Computed values

Q: What does r²SCAN give for Sc4GePSe2 (P2/m, no. 10)?
A: The Fermi-level density of states is 0.25 per eV per atom.

Task: estimate the r²SCAN result for Rb4U3O16As2 (P21/m, no. 11).
Answer: single-crystal elastic constant C46 4.7 GPa

Q: What does r²SCAN give for CdNa2Si2S6 (Cc, no. 9)?
A: The b-axis hole mass mh,b is 2.0 m₀, the hole effective mass at 5° from the c axis is 2.4 m₀ and the hole effective mass at 5 degrees from the direction perpendicular to the bc plane is 4.1 m₀.

Q: What does r²SCAN give for InIrRhY (F-43m, no. 216)?
A: The λ_dip (reflectance) is 510 nm and the dip reflectance is 42 %.

Q: What does r²SCAN+rVV10 give for Cu2Al2Te3Se (C2)?
A: The n-type DOS effective mass is 0.19 m₀, the conduction band effective density of states Nc at 300 K is 2.1e+18 cm^-3, the energy difference between the first and second conduction bands is 0.52 eV, the mh* is 0.54 m₀, the effective hole mass for density of states calculations is 0.69 m₀ and the effective density of states in the valence band at 300 K is 1.4e+19 cm^-3.

Q: What does r²SCAN give for IrNiB (F-43m, no. 216)?
A: The average Bader volume of Ni is 9.6 Å3, the average Bader volume of Ir is 16.6 Å3 and the average Bader volume of B is 6.3 Å3.

Task: estimate the r²SCAN+rVV10 result for MgCu2SbSe4 (I-42m, no. 121).
Answer: volume per atom 24.4 Å³ per atom

Q: What does HSE give for BaCaZnP2 (Cmc21)?
A: The calculated minimum vertical gap between the valence and conduction bands is 1.33 eV and the calculated SOC-corrected band gap is 1.18 eV.

Q: What does r²SCAN shifted to the HSE06 gap + SOC give for Bi2ZnSnO6 (P21/c)?
A: The refractive index along the b axis at 589 nm is 2.51, the index of refraction along c at a wavelength of 589 nm is 2.56 and the refractive index along a* (λ = 589 nm) is 2.57.

Task: estimate the r²SCAN+rVV10 result for Au2SrAs4 (Fddd, no. 70).
Answer: onset of interband transitions 0.75 eV, total solar absorptance of an opaque surface 58 %, luminous transmittance of a 10 nm thick film 26 %, hyperbolic window width 0.00 eV and ⟨ε2^inter⟩ (800–2500 nm) 1.9

Q: What does r²SCAN give for In2La6Sb (P-62m, no. 189)?
A: The density of states at the Fermi level with spin-orbit coupling is 0.84 per eV per atom.

Q: What does r²SCAN+rVV10 give for Na2GeBr4 (Pbam)?
A: The b-axis hole mass mh,b is 1.0 m₀, the c-axis hole mass mh,c is 1.8 m₀ and the hole effective mass along the a axis is 2.8 m₀.

Q: What does r²SCAN give for Cd2SrBaO2S2 (P3m1, no. 156)?
A: The energy offset between the first and second valence bands is 0.00 eV.

Task: estimate the r²SCAN result for CoSc2 (I4/mcm, no. 140).
Answer: resistivity–mean free path product along the worst axis 46.5 ×10⁻¹⁶ Ω m²

Task: estimate the r²SCAN result for Pt5CuZn4 (P4/mmm).
Answer: average Bader charge of Pt -0.62 e, average Bader charge of Cu 0.40 e and average Bader charge of Zn 0.67 e

Task: estimate the r²SCAN+rVV10 result for C20H40N4P2 (P-1).
Answer: elastic shear modulus 5.8 GPa, tensile modulus 14.8 GPa, ν 0.28, mass per unit volume 1.20 g cm⁻³, K 10.8 GPa and Ranganathan–Ostoja-Starzewski anisotropy index 1.3